Simulation summary

formula, symmetry, case, functional, result
CaY2Se4, Imma, -, r2SCAN+rVV10, volume 28 Å³ per atom
intermetallic Ni₂CuIn(100) slab, "I4̄m2, tetragonal", film thickness 3.7 Å, DFT (r2SCAN), surface energy 1.5 J/m²
intermetallic Co₄PtNi₄, "I4/mmm, tetragonal", "neutral vacant Ni site (Va_Ni), supercell size: 27 atoms", r2SCAN+rVV10, density of states within about 0.4 eV of the Fermi level 0.888 states/eV per atom; spin polarisation near the Fermi level -67.84 %; net spin moment of the cell 32.14 μB; largest spin moment on one atom 2.073 μB
Hf3TaMn4, P4/mmm, "(110) surface, 6.6 Å film", DFT (PBEsol), net magnetic moment 0.7 μB per atom